Within DFT-r2SCAN, Fe incorporated on the Mn sublattice (Fe_Mn) in tetragonal TiVCrMn (P4mm) (1 out of 8) is found to have a substitution energy of -0.20 eV.
Pt incorporated on the Cu sublattice (Pt_Cu) in monoclinic Cu2HgGeSSe3 (Cm) (1 out of 8) was studied in r²SCAN+rVV10 (remark: doubtful: it includes the strain energy of another functional's geometry), where its substitution energy equals 1.51 eV.
Within DFT-HSE06, Zn incorporated on the Ga sublattice (Zn_Ga) in tetragonal AgGaSe2 (P-4m2) (1 out of 8) (remark: doubtful: it includes the strain energy of another functional's geometry) is found to have a substitution energy of 0.77 eV.
Ba incorporated on the K sublattice (Ba_K) (8-fold site) in tetragonal K3ZnF6 (I4/m) (1 out of 9) was studied in r²SCAN+D3(BJ)-ATM+SOC, where its substitution energy equals -6.13 eV.